Simulation summary

Calculations on a neutral Ta vacancy (next to 4 Au, 4 Nb and 6 Ta) in Ta3Nb2Au in P4/mmm (24-atom host supercell, chemical potentials taken from the elemental phases) with HSE06 (remark: doubtful: it includes the strain energy of another functional's geometry) yield a defect formation energy of 2.31 eV.
Calculations on Ag2ZnSnS4 in Pmc21 with r2SCAN yield a volume per atom of 23.1 Å³ per atom.
Calculations on the (110) surface of Ca2AuN in Cmcm (3.4 Å film) with r2SCAN yield a γ_surf of 0.88 J m-2.
With HSE06, we obtain for Mg2ZnCdTe4 in I-4 a volume per atom of 32.8 Å³ per atom.
With HSE06, we obtain for a neutral Cl vacancy in strontium copper oxychloride (Sr2CuO2Cl2) in I4/mmm (35 atoms/cell) a density of states N(E) averaged over approximately EF ± 0.4 eV of 0.075 states/eV per atom.
With PBEsol, we obtain for BaCdAsF (100) in P4/nmm (13.1 Å thick film) a mean nearest-neighbour distance of 2.633 Å, a film thickness t from the outermost nuclear positions of 11.18 Å and a minimum atomic pair distance r_min of 2.523 Å.
With r2SCAN, we obtain for neutral H at an interstitial site in åkermanite-type Ba2CoGe2O7 (24 atoms/cell) a max. displacement of host atoms of 0.822 Å.
With PBEsol, we obtain for Ga3Al5As8 in Pm a calculated largest Eg near the Fermi energy of 1.230 eV and a calculated E_LUMO − E_HOMO of 1.230 eV.
With LDA, we obtain for Sr2Ca2Zn3 (10-11) in R-3m (8.9 Å thick film) an E_vac − EF of 2.95 eV.
Calculations on NaLiBe2As2 (11-20) in P-3m1 (7.6 Å thick film) with sX-LDA yield a calculated band gap of 1.75 eV.
Calculations on Co on the Ni site in NiZnAs in F-43m (1 of 8 replaced) with PBEsol yield a density of states N(E) averaged over approximately EF ± 0.4 eV of 0.486 states/eV per atom.
With PBEsol, we obtain for a (111)-cut slab of VPd3 (≈11 Å thick, Pd → Zn substitution at the outermost Pd sites) a mean nearest-neighbour distance of 2.651 Å, a distance between the outermost atomic planes of 8.911 Å and a nearest-neighbor distance between a substituted site and the rest of the film of 2.703 Å.
Calculations on CaF2-type nickel disilicide with r2SCAN+rVV10 yield a density of states N(E) averaged over approximately EF ± 0.4 eV of 0.282 states/eV per atom.
Calculations on the (11-20) surface of BaV2F6 in P-31m (5.5 Å film) with PBEsol+DMFT (remark: not the ground state) yield a largest lasting magnetic moment of any d shell in the paramagnetic regime of 2.959 Bohr magnetons and a largest instantaneous d-shell moment m_inst of 2.994 Bohr magnetons.
With r2SCAN, we obtain for Al on the Ge site in W3MoGe2Si6 in C2/m (doped with 16.7% aluminum) a cell parameter a of 8.553 Å, a lattice parameter b of 3.228 Å, a length of lattice vector c of 12.54 Å, an average distance from the dopant site to its 10 nearest neighbors of 2.654 Å and a per-atom volume change ΔV/V0 of -0.089 %.
With r2SCAN+D4, we obtain for a neutral La vacancy in LaInOSe2 in Aem2 (30 atoms/cell) (remark: doubtful: the moment doesn't fit the electron count, so bands are partly filled on this k-mesh) a net magnetic moment of the simulation cell (spin only) of 0.863 Bohr magnetons and a highest spin moment of any atom of 0.122 Bohr magnetons.
With r2SCAN+D3(BJ)-ATM, we obtain for a neutral Ga antisite on the Al site (site 1 of 2) in InGa2Al3P6 in P-4m2 (24-atom host supercell, chemical potentials taken from the elemental phases) a defect formation energy of 0.42 eV.
Calculations on W substituting for Ge in chalcopyrite CdGeAs2 in I-42d (1 in 8) with LDA (remark: doubtful: it includes the strain energy of another functional's geometry) yield a ΔE_sub of 2.36 eV.
Calculations on BaCaNi (010) in P21/m (4.2 Å thick film) with PBEsol yield a calculated band gap of 0.00 eV.
With r2SCAN, we obtain for Ca4PdAg (101) in P4/mcc (9.5 Å thick film) an E_vac − EF of 2.84 eV.
With LDA, we obtain for a neutral Pt vacancy (site 2 of 2) in Ti2Pt2S3Se5 in Pm (24-atom host supercell, chemical potentials taken from the elemental phases) (remark: doubtful: it includes the strain energy of another functional's geometry) a defect formation energy of 3.67 eV.
Calculations on ScFe4P2 (001) in P42/mnm (8.8 Å thick film) with HSE06 (remark: doubtful: it includes the strain energy of another functional's geometry) yield a γ_surf of 1.48 J m-2.
With PET-OMat-S (machine-learned potential), we obtain for Sc2ZrN3 (10-10) in P-3m1 (8.3 Å thick film) a γ_surf of 2.47 J m-2.
With r2SCAN, we obtain for Ni on the Mg site in MgY2N in P63/mmc (1 of 8 replaced) a ΔE_sub of 1.06 eV.